Calculated properties

YScInN3 [P3m1] / SevenNet-l3i5 (machine-learned potential) / second-order elastic constant C44: 78.30 GPa
V3Mn3Sn2 [P-6m2] / PET-OMat-S (machine-learned potential) / second-order elastic constant C44: 54.03 GPa